Simulation summary

compound	system	method	remark	result
(3-aminopropyl)triethoxysilane adsorbed on hydroxylated monoclinic HfO2(-111), with 2.3 terminal OH and 2.3 bridging OH per nm²	intact molecule, surface coverage 0.76 nm^-2	RPBE-D3//r2SCAN+rVV10	not checked against measurements; partly dissociated, with a bond stretched by over 18%; a bond of the surface opens	adsorption energy (negative if bound) -2.26 eV
SiHF3 adsorbed on Si-terminated PtSi(011) (axes b < a < c)	-	RPBE//rev-vdW-DF2	the same calculation in rev-vdW-DF2 missed its lab check	adsorption energy E_ads (negative = bound) 0.10 eV; formation energy w.r.t. HF(g) + SiH4(g) + H2(g) -3.42 eV